## interstitially incorporated O2 molecule in amorphous InGaZnO4 prepared by melt quenching at 3 K/ps, at a site beside a void where it rests at charge 0 as a triplet O2 molecule, with O bonded to no metal, and O bonded to no metal
HSE06 results
remark: a learned potential made the glass; not checked against measurements, and a related check on crystals missed; one site in one model
transition level below conduction band (0/-2): 0.55 eV
transition level below conduction band (0/-1): 0.71 eV
transition level below conduction band (-1/-2): 0.39 eV